Calculated properties

Compound & Space group & Method & Remark & Formation energy [eV atom⁻¹] & measured \\
\hline
ordered K0.5Na1.5Ag4S3 & Cm & DFT-r2SCAN & - & -0.54 & - \\
WO2Cl2 & Pmc21 & DFT-r2SCAN & doubtful: it includes the strain energy of another functional's geometry & -1.79 & WO2Cl2 (phase not stated): formation enthalpy = -791 kJ/mol, or -1.64 eV/atom (single crystal) \\